{"compound": "substitutional Sc on the Al site with a paired N vacancy at the 180° domain boundary on the (112̄0) plane in wurtzite AlN", "system": "armchair inversion domain boundary, charge state +1, defect pair at (0.333, 0.667, 0) and (0.333, 0.667, -0.5) in the nonpolar parent cell, wall area 107 Å² per pair, wall kept planar during motion", "method": "LDA on r2SCAN+rVV10 geometries", "remark": "not checked against measurements", "total barrier to moving the same area of domain wall with no defect present [eV]": 1.946}
{"compound": "Si", "system": "carbon interstitial defect, q = -1, S = 1/2, approximate Cs symmetry", "method": "PBEsol on HSE06 geometries", "total spin population on the C atoms [electrons]": 0.01, "total spin population on the Si atoms [electrons]": 0.99}